Calculated properties

Compound; Space group; System; Theory; Result
orthorhombic palladium monosilicide; -; -0.75% biaxial strain in the (001) plane; DFT (PBE); "maximum first-shell bond length around palladium 2.930 Å; strain along the (001) plane normal 0.756 %"
Pd3NiGe2Si2; Pm; +1% biaxial strain in the (001) plane; DFT (PBEsol); "maximum first-shell bond length around palladium 2.934 Å; strain along the (001) plane normal -1.062 %"
LiAg3Pd2H4; Amm2; +1% uniaxial strain along [100]; r2SCAN meta-GGA; maximum first-shell bond length around palladium 1.701 Å
Pd2CoNiO4; P2/m; -4.5% uniaxial strain along [001]; DFT (PBEsol); "maximum first-shell bond length around palladium 1.947 Å; average Poisson strain 1.889 %"
Co2PtPd; Pmmm; -; DFT (PBEsol); maximum first-shell bond length around palladium 2.641 Å
Fe2PtPd3Ni2; Amm2; +2.4% uniaxial strain along [010]; DFT (PBEsol); "maximum first-shell bond length around palladium 2.790 Å; average Poisson strain -0.881 %"
PdPtNi2O4; C2/m; +1.2% biaxial strain in the (100) plane; DFT-LDA; "maximum first-shell bond length around palladium 1.964 Å; strain along the (100) plane normal -0.752 %"
PdNiGe2; Pmn2_1; +1.5% biaxial strain in the (001) plane; r2SCAN meta-GGA; "maximum first-shell bond length around palladium 2.949 Å; strain along the (001) plane normal -1.683 %"
PdNiSi2; Pmn21; +0.5% uniaxial strain along [001]; DFT (PBEsol); "maximum first-shell bond length around palladium 2.802 Å; average Poisson strain -0.181 %"
Pd8Ge3Si; Pmm2; at 4 GPa; r2SCAN meta-GGA; "maximum first-shell bond length around palladium 2.886 Å; ΔV/V -2.362 %"
PdNiGeSi; Pmm2; at 4.5 GPa; DFT (PBE); "maximum first-shell bond length around palladium 2.826 Å; ΔV/V -3.032 %"
Pt2PdNiSi4; Pm; +1.5% biaxial strain in the (001) plane; DFT (PBEsol); "maximum first-shell bond length around palladium 2.857 Å; strain along the (001) plane normal -1.483 %"
Pd3Nb2Se8; Pbam; at 6 GPa; DFT (PBEsol); "maximum first-shell bond length around palladium 2.458 Å; ΔV/V -11.87 %"
PdNi3Ge4; Pm; -2.25% uniaxial strain along [001]; DFT (PBEsol); "maximum first-shell bond length around palladium 2.834 Å; average Poisson strain 0.765 %"
PdPtSn8; C222; +3% uniaxial strain along [100]; r2SCAN meta-GGA; "maximum first-shell bond length around palladium 2.825 Å; average Poisson strain -0.882 %"
PdSeS; Pca2_1; +1.5% uniaxial strain along [010]; rev-vdW-DF2; "maximum first-shell bond length around palladium 2.474 Å; average Poisson strain -0.241 %"
Pt3PdSi4; Pm; +3.6% biaxial strain in the (100) plane; DFT (PBEsol); "maximum first-shell bond length around palladium 3.005 Å; strain along the (100) plane normal -3.159 %"